First-principles data

Crystal	Theory	Remark	Density of states N(E) averaged over approximately EF ± 0.2 eV [states/eV per atom]
C15 Cr2Ti	DFT (r2SCAN)	doubtful: the k-mesh, or the interpolation on it, may be too coarse	0.500